First-principles data

formula & case & functional & remark & result \\
\hline
α-cristobalite SiO2(101) with 2.4 OSiMe3 and 2.4 OH per nm² & etch step (*O)Si(CH3)3 + SF4(g) → (*O)SiF(CH3)2 + CH3(SF3)(g) (SF4 replacing CH3), 1.63 nm² cell & ωB97M-V//r2SCAN+rVV10 & not checked against measurements & reactant adsorption energy before reaction (negative means binding) -0.32 eV; net reaction energy including product desorption, relative to the separated reactants -1.93 eV; minimum ΔE$_{rxn}$ over the sites sampled (separated reactants → separated products) -2.13 eV; reaction energy from the separated reactants to the adsorbed products, before desorption -2.55 eV \\
Si(111) terminated by one H atom per outermost Si atom & reaction Si-H* + Hf(NEtMe)4 → Si-Hf(NEtMe)3* + HNEtMe (ligand exchange on a hydrogen-ended surface), surface cell area 1.15 nm² & HSE06-D3(BJ)//r2SCAN+rVV10 with a ωB97M-V cluster correction & not checked against measurements & reactant adsorption energy (negative if bound) -0.86 eV; overall reaction energy, from separated reactants to separated products -0.10 eV; reaction energy from separated reactants to adsorbed products, before desorption -0.46 eV; desorption energy of the gas-phase product 0.36 eV \\